Q: What does r2SCAN+rVV10 with HSE06 band edges give for the magnesium(10-10)/monolayer titanium trisulfide contact (remark: the sheet didn't stay whole; this method failed a lab check: a barrier's change between two contacts, against spectra)?
A: The electron barrier is -0.0971 eV and the hole barrier is 1.21 eV.

Q: What does r2SCAN+rVV10 with HSE06 band edges give for the interface between potassium(110) and Hf-ended strontium hafnate (101) (orthorhombic perovskite structure)?
A: The electron barrier is 0.880 eV.

Q: What does r2SCAN+rVV10 with HSE06 band edges give for P63/mcm Hf5Ge3(10-10) on P4/nmm SrTiN2(001) (remark: this method failed a lab check: a barrier's change between two metals on one substrate)?
A: The electron barrier is -0.107 eV and the hole barrier is 2.02 eV.

Task: estimate the r2SCAN+rVV10 with HSE06 band edges result for hexagonal zinc(0001) on trigonal strontium metaantimonate (11-20) (remark: this method failed a lab check: a barrier's change between two metals on one substrate).
Answer: electron barrier 0.845 eV and hole barrier 4.01 eV